compound & space group & method & result \\
\hline
KPbPuCl6 & P42nm & r2SCAN+U & local magnetic moment on Pu 4.73 μ_B \\
Y$_{4}$CBiSb & Cmcm & r2SCAN+rVV10 & V$_{zz}$ at the C nucleus 0.86 ×10²¹ V/m²; EFG asymmetry parameter η at the C site 0.00; V$_{zz}$ at the Bi nucleus -16.5 ×10²¹ V/m²; EFG asymmetry parameter η at the Bi site 0.04; absolute value of eQV_zz/h at the bismuth nucleus 169 MHz; maximum bismuth nuclear quadrupole resonance (NQR) frequency 28.1 MHz \\
C6H8N2O6 & C2/c & r2SCAN with spin–orbit coupling & VB spin splitting 0.00 meV; valence-band spin-splitting coefficient α 0.00 eV Å; SOC-induced conduction-band spin splitting 0.00 meV; CB spin-splitting coefficient α 0.00 eV Å \\
Na3Np2TcN6 & C2/m & r²SCAN & magnetic moment 0.00 μ_B/atom \\